First-principles data

gas-phase dissociation guan⁺ (rearranged) → (CH3)2CHNCNCH(CH3)2⁺ + NMe2, parent molecule: the neutral radical of the N,N'-diisopropyl-2-dimethylamidoguanidinato ligand / ωB97M-V//ωB97X-D3(BJ) (remark: not checked against measurements) / dissociation energy D_0: 3.67 eV
the gas-phase dissociation C3F8⁺ → C2F5⁺ + CF3, parent molecule: octafluoropropane / ωB97M-V//ωB97X-D3(BJ) (remark: not checked against measurements) / dissociation energy D_0: 0.96 eV
reaction C3H6⁺(g) → C2H3⁺(g) + CH3(g), parent molecule: propene / ωB97M-V//ωB97X-D3(BJ) (remark: not checked against measurements) / dissociation energy D_0: 3.34 eV
gas-phase dissociation Ru(CO)3(tBu-dad)⁺ → Ru(CO)2(tBu-dad)⁺ + CO, tBu-dad: 1,4-di-tert-butyl-1,4-diazabutadiene / ωB97M-V//ωB97X-D3(BJ) (remark: not checked against measurements; far from the other functionals) / dissociation energy D_0: 0.95 eV
gas-phase dissociation MoCl2(PMe3)2⁺ → MoCl2(PMe3)⁺ + PMe3 / ωB97M-V//ωB97X-D3(BJ) (remark: not checked against measurements; a ground state's spin is unsure) / dissociation energy D_0: 2.37 eV
gas-phase dissociation Rh(iPr-amd)⁻ → Rh + iPr-amd⁻, iPr-amd: N,N'-diisopropylacetamidinato / ωB97M-V//ωB97X-D3(BJ) (remark: not checked against measurements; a ground state's spin is unsure; an atom's spin-orbit lowering may be too small) / dissociation energy D_0: 1.54 eV
gas-phase dissociation Zr(SH)3⁻ (rearranged) → Zr(SH)2⁻ + SH / ωB97M-V//ωB97X-D3(BJ) (remark: not checked against measurements) / dissociation energy D_0: 5.79 eV
breakup of the free negative ion InHFCl⁻ into InFCl⁻ and H fragments / ωB97M-V//ωB97X-D3(BJ) (remark: not checked against measurements) / dissociation energy D_0: 1.27 eV
gas-phase dissociation InMePh⁻ → InPh⁻ + CH3 / ωB97M-V//ωB97X-D3(BJ) (remark: not checked against measurements) / dissociation energy D_0: 2.25 eV
the gas-phase dissociation AlH2(NH3)⁺ → AlH(NH3)⁺ + H / ωB97M-V//ωB97X-D3(BJ) (remark: not checked against measurements) / dissociation energy D_0: 3.58 eV
CO neutral loss (MoBr2(CO)⁻ → MoBr2⁻, gas phase) / ωB97M-V//ωB97X-D3(BJ) (remark: not checked against measurements) / dissociation energy D_0: 0.92 eV
gas-phase dissociation SiCl2(OSiMe3)⁻ → SiCl(OSiMe3) + Cl⁻ / ωB97M-V//ωB97X-D3(BJ) (remark: not checked against measurements) / dissociation energy D_0: 1.73 eV
gas-phase dissociation InEt2Cl⁺ → InEt2 + Cl⁺ / ωB97M-V//ωB97X-D3(BJ) (remark: not checked against measurements) / dissociation energy D_0: 9.04 eV
gas-phase reaction TiS⁻ → Ti⁻ + S / ωB97M-V//ωB97X-D3(BJ) (remark: not checked against measurements; spin-contaminated) / dissociation energy D_0: 5.78 eV
gas-phase dissociation Co(MeCp)2⁻ → Co(MeCp) + MeCp⁻ / ωB97M-V//ωB97X-D3(BJ) (remark: not checked against measurements) / dissociation energy D_0: 2.75 eV
breakup of the free negative ion TaO2Br⁻ into TaOBr⁻ and O fragments / ωB97M-V//ωB97X-D3(BJ) (remark: not checked against measurements) / dissociation energy D_0: 7.74 eV
gas-phase dissociation TaCl(OMe)⁻ → Ta(OMe)⁻ + Cl / ωB97M-V//ωB97X-D3(BJ) (remark: not checked against measurements; a ground state's spin is unsure) / dissociation energy D_0: 5.97 eV
gas-phase dissociation AlMe(SH)⁻ → AlMe + SH⁻ / ωB97M-V//ωB97X-D3(BJ) (remark: not checked against measurements) / dissociation energy D_0: 1.66 eV
gas-phase unimolecular decomposition of the GaCl2I cation to GaCl2 + I⁺ / ωB97M-V//ωB97X-D3(BJ) (remark: not checked against measurements) / dissociation energy D_0: 3.34 eV
the gas-phase dissociation WCl4⁻ → WCl3 + Cl⁻ / ωB97M-V//ωB97X-D3(BJ) (remark: not checked against measurements) / dissociation energy D_0: 2.51 eV
gas-phase bond cleavage in RhFCl⁻ yielding RhF + Cl⁻ / ωB97M-V//ωB97X-D3(BJ) (remark: not checked against measurements) / dissociation energy D_0: 2.78 eV
gas-phase dissociation GaMe2(iBu)⁻ → GaMe2⁻ + iBu / ωB97M-V//ωB97X-D3(BJ) (remark: not checked against measurements; the ion is at best metastable) / dissociation energy D_0: 1.99 eV
gas-phase dissociation c-C4F8O⁻ (much stretched) → C4F7O (SMILES F[C]1OC(F)(F)C(F)(F)C1(F)F) + F⁻, parent molecule: octafluorotetrahydrofuran / ωB97M-V//ωB97X-D3(BJ) (remark: not checked against measurements) / dissociation energy D_0: 2.02 eV
OH⁺ formation by elimination of neutral Pb(OH)3 from gas-phase Pb(OH)4⁺ / ωB97M-V//ωB97X-D3(BJ) (remark: not checked against measurements) / dissociation energy D_0: 5.17 eV
unimolecular gas-phase decomposition of the rearranged RhHCl2 monocation to RhHCl + Cl⁺ / ωB97M-V//ωB97X-D3(BJ) (remark: not checked against measurements) / dissociation energy D_0: 7.06 eV
gas-phase dissociation i-C3F7I⁺ → CF3CFI⁺ + CF3, parent molecule: heptafluoro-2-iodopropane / ωB97M-V//ωB97X-D3(BJ) (remark: not checked against measurements) / dissociation energy D_0: 2.20 eV
the gas-phase dissociation SiClBrI2⁺ (rearranged) → SiBrI2⁺ + Cl / ωB97M-V//ωB97X-D3(BJ) (remark: not checked against measurements) / dissociation energy D_0: 2.34 eV
SiH3 neutral loss (BH2(SiH3)⁻ → BH2⁻, gas phase) / ωB97M-V//ωB97X-D3(BJ) (remark: not checked against measurements; a ground state's spin is unsure) / dissociation energy D_0: 4.24 eV
the gas-phase dissociation WEtF5⁺ → WF5⁺ + C2H5 / ωB97M-V//ωB97X-D3(BJ) (remark: not checked against measurements) / dissociation energy D_0: 1.33 eV
the gas-phase dissociation SiCl(NH2)3⁻ (in loosely held pieces) → Si(NH2)3 + Cl⁻ / ωB97M-V//ωB97X-D3(BJ) (remark: not checked against measurements; the ion is at best metastable) / dissociation energy D_0: 0.68 eV
breakup of the free negative ion CF3CHF⁻ into CF3CH⁻ and F fragments, parent molecule: 1,2,2,2-tetrafluoroethyl radical / ωB97M-V//ωB97X-D3(BJ) (remark: not checked against measurements) / dissociation energy D_0: 4.69 eV
gas-phase dissociation ZrF4(py)⁻ → ZrF3(py)⁻ (rearranged) + F, py: pyridine / ωB97M-V//ωB97X-D3(BJ) (remark: not checked against measurements) / dissociation energy D_0: 5.93 eV